Crystal & System & Theory & Remark & Result \\
\hline
SrGa$_{4}$(112) (I4/mmm) on Al$_{2}$O$_{3}$(100) (C2/m) & - & r2SCAN+rVV10 with HSE06 band edges & this method failed a lab check: a barrier's change between two metals on one substrate & n-type Schottky barrier 1.85 eV; p-type Schottky barrier 4.78 eV \\
PtSe$_{2}$(0001) (P$\bar{3}$m1)/MnPd(110) (P4/mmm) interface & - & r2SCAN+rVV10 & - & work of separation W$_{sep}$ 1.39 J m-2; minimum distance across the interface d$_{min}$ 2.47 Å; contact potential difference 0.74 eV \\
ScPd$_{3}$(110) (Pm$\bar{3}$m)/CaIn$_{2}$P$_{2}$(10$\bar{1}$0) (P6$_{3}$/mmc) interface & - & r2SCAN+rVV10 & - & minimum distance across the interface d$_{min}$ 2.34 Å; dipole potential step across the interface 0.77 eV \\
CoSi$_{2}$/ZnS(110) stack & - & r2SCAN meta-GGA & - & areal energy density of the interface 1.61 J m-2 \\
Hf(10$\bar{1}$1) (P6$_{3}$/mmc)/Ni$_{3}$N(11$\bar{2}$1) (P6$_{3}$22) interface & - & r2SCAN+rVV10 & - & work of separation W$_{sep}$ 5.69 J m-2; minimum distance across the interface d$_{min}$ 2.07 Å; contact potential difference -1.17 eV \\
Ni$_{5}$Ga$_{3}$/InAlP$_{2}$(001) stack & - & r2SCAN with HSE06 band edges & this method failed its lab check & n-type Schottky barrier 1.21 eV; p-type Schottky barrier 1.02 eV \\
TbHg(100) (Pm$\bar{3}$m)/SnO(001) (P4/nmm) interface & - & r2SCAN+rVV10 & - & minimum distance across the interface d$_{min}$ 3.32 Å; dipole potential step across the interface -0.71 eV \\
Ti-terminated TiB$_{2}$(0001) with a CuAu(101) overlayer & - & r2SCAN+rVV10 & - & work of separation W$_{sep}$ 4.19 J m-2; work of adhesion (capped at twice the metal surface energy) 2.81 J m-2; contact angle (CA) 0 degrees; separation between the metal and substrate slabs 2.21 Å \\
Si$_{0.5}$Ge$_{0.5}$/Ge(001) interface containing O interstitials & 1.55×10¹⁴ cm⁻² & r2SCAN meta-GGA & the alloy is an ordered stand-in & interfacial segregation energy (Ge bulk reference) -1.78 eV; interfacial segregation energy relative to bulk Si$_{0.5}$Ge$_{0.5}$ 0.00 eV; impurity energy in bulk Si$_{0.5}$Ge$_{0.5}$ relative to bulk germanium -1.78 eV; band line-up shift (Si$_{0.5}$Ge$_{0.5}$ minus Ge) 0.05 eV \\
interface of AlP$_{0.0625}$Sb$_{0.9375}$ with InAs$_{0.125}$P$_{0.5625}$Sb$_{0.3125}$ grown on GaSb(001) & - & HSE06 + SOC & - & hole barrier from AlP$_{0.0625}$Sb$_{0.9375}$ into InAs$_{0.125}$P$_{0.5625}$Sb$_{0.3125}$ 0.022 eV; calculated band gap of AlP$_{0.0625}$Sb$_{0.9375}$ 1.491 eV \\
Mn$_{3}$Ta in contact with a-HfO$_{2}$ & - & r2SCAN with HSE06 band edges & a learned potential made the glass; doubtful & p-type Schottky barrier 4.045 eV \\
Al in place of Si at the interface of SiO2 on 4H-SiC(0001) & 1.74×10¹⁴ per cm² & r2SCAN meta-GGA & an idealized interface; this method failed its lab check & impurity segregation energy at the interface with respect to the 4H-SiC bulk -0.51 eV \\
IrNb in contact with a-SiO$_{2}$ & - & r2SCAN meta-GGA & a learned potential made the glass & effective metal work function 3.990 eV; work function Φ of the detached electrode 3.985 eV \\
P-4m2 AlGaAs2(001) [zincblende (100)] on F-43m GaP(100), fit 2 & - & HSE06 hybrid DFT & not checked against measurements & hole barrier from AlGaAs$_{2}$ into GaP 0.28 eV; electron barrier from GaP into AlGaAs$_{2}$ -0.17 eV \\
Fm-3m ErAs(100) on Fm-3m PbS(100) & - & r2SCAN+rVV10 & this method failed a lab check: work of separation & work of separation W$_{sep}$ 1.42 J m-2 \\
ZnO(0001)A (P6$_{3}$mc) with a MoS$_{2}$(0001) (R3m) overlayer & - & r2SCAN+rVV10 with HSE06 band edges & - & hole barrier from MoS$_{2}$ into ZnO 0.12 eV; electron barrier from ZnO into MoS$_{2}$ -0.99 eV \\
ZrS3 on phosphorene & - & r2SCAN+rVV10 & - & binding energy between the layers 17.13 meV/Å²; separation between the two sheets 3.442 Å; interlayer dipole step -0.075 eV \\
Pnma LaScO3(100) on F-43m BP(110) & - & r2SCAN+rVV10 & - & work of separation W$_{sep}$ 1.81 J m-2; minimum distance across the interface d$_{min}$ 1.47 Å; dipole potential step across the interface -2.12 eV \\
Fd-3m LaPt2(110) on Fd-3m MgAl2O4(110) & - & r2SCAN+rVV10 & this method failed a lab check: work of separation & work of separation W$_{sep}$ 2.01 J m-2 \\
Cu$_{6}$Sn$_{5}$(001) (C2/c)/Th(100) (Fm$\bar{3}$m) interface & - & r2SCAN+rVV10 & - & work of separation W$_{sep}$ 2.63 J m-2; minimum distance across the interface d$_{min}$ 2.89 Å; contact potential difference 0.90 eV \\
interface of SrHf$_{0.75}$Ti$_{0.25}$O$_{3}$ with PbTiO$_{3}$ grown on SrHf$_{0.75}$Ti$_{0.25}$O$_{3}$(001) & - & a dielectric-dependent hybrid + SOC & - & hole barrier from SrHf$_{0.75}$Ti$_{0.25}$O$_{3}$ into PbTiO$_{3}$ -1.431 eV; calculated band gap of SrHf$_{0.75}$Ti$_{0.25}$O$_{3}$ 4.862 eV; calculated band gap of PbTiO$_{3}$ 2.297 eV \\
lead occupying the silicon site at the interface of GaP grown on (001)-oriented silicon & 1.69×10¹⁴ cm⁻² & HSE06 hybrid DFT & - & relative energy E$_{rel}$ on an interior Si lattice site (main interface site taken as zero) 0.04 eV; energy for Si-site substitution in the third atomic layer of Si with respect to the main interfacial site 0.01 eV; energy difference ΔE for Si-site substitution in the first Si atomic layer, measured from the main interface site 0.00 eV \\
Rh(111) (Fm$\bar{3}$m)/KYS$_{2}$(0001) (R$\bar{3}$m) interface & - & r2SCAN+rVV10 & - & minimum distance across the interface d$_{min}$ 3.28 Å; dipole potential step across the interface 3.08 eV \\
YVO$_{4}$(110) with a Pb(111) overlayer & - & r2SCAN+rVV10 & this method failed a lab check: a work of adhesion's change between two substrates & work of separation W$_{sep}$ 0.36 J m-2; work of adhesion (capped at twice the metal surface energy) 0.36 J m-2; contact angle (CA) 103 degrees \\
YIr$_{2}$/CdS(0001) stack & - & r2SCAN with HSE06 band edges & this method failed its lab check & n-type Schottky barrier -0.72 eV; p-type Schottky barrier 2.88 eV \\
MoS$_{2}$(0001) (R3m) with a MoSe$_{2}$(0001) (P6$_{3}$/mmc) overlayer & - & r2SCAN+rVV10 with HSE06 band edges & - & hole barrier from MoSe$_{2}$ into MoS$_{2}$ 0.42 eV; electron barrier from MoS$_{2}$ into MoSe$_{2}$ 0.41 eV \\
Ta-terminated Ta$_{2}$B(001) with an Ag(111) overlayer & - & r2SCAN+rVV10 & - & work of separation W$_{sep}$ 3.28 J m-2; work of adhesion (capped at twice the metal surface energy) 2.48 J m-2; contact angle (CA) 0 degrees; separation between the metal and substrate slabs 2.43 Å \\
interface of β-In$_{0.25}$Ga$_{1.75}$O$_{3}$ with β-Al$_{0.75}$In$_{0.25}$GaO$_{3}$ grown on β-Ga$_{2}$O$_{3}$($\bar{2}$01) & - & a dielectric-dependent hybrid + SOC & - & electron barrier from β-In$_{0.25}$Ga$_{1.75}$O$_{3}$ into β-Al$_{0.75}$In$_{0.25}$GaO$_{3}$ 0.560 eV; calculated band gap of β-In$_{0.25}$Ga$_{1.75}$O$_{3}$ 4.871 eV; calculated band gap of β-Al$_{0.75}$In$_{0.25}$GaO$_{3}$ 5.527 eV \\
W$_{2}$C(101) (Pbcn) on NaTmS$_{2}$(0001) (R$\bar{3}$m) & - & r2SCAN+rVV10 with HSE06 band edges & this method failed a lab check: a barrier's change between two metals on one substrate; 4f levels left out & n-type Schottky barrier 0.71 eV; p-type Schottky barrier 2.46 eV \\
La on GaP(001) & - & r2SCAN with HSE06 band edges & this method failed a lab check: a barrier's change between two contacts on one III–V crystal; this method failed a lab check: a barrier's change between two nitrides or other such compounds on Si or Ge & n-type Schottky barrier 0.77 eV; p-type Schottky barrier 1.47 eV \\
amorphous Ba0.7Sc0.3O1.15 on GaAs & - & r2SCAN with hybrid band edges & a learned potential made the glass; this method failed its lab check & electron barrier from GaAs into Ba$_{0.7}$Sc$_{0.3}$O$_{1.15}$ 1.27 eV; hole barrier from GaAs into Ba$_{0.7}$Sc$_{0.3}$O$_{1.15}$ 1.96 eV \\
NaErS$_{2}$(0001) (R$\bar{3}$m) with an Ac$_{2}$O$_{3}$(0001) (P$\bar{3}$m1) overlayer & - & r2SCAN+rVV10 with HSE06 band edges & 4f levels left out & hole barrier from Ac$_{2}$O$_{3}$ into NaErS$_{2}$ -1.54 eV; electron barrier from NaErS$_{2}$ into Ac$_{2}$O$_{3}$ 0.20 eV \\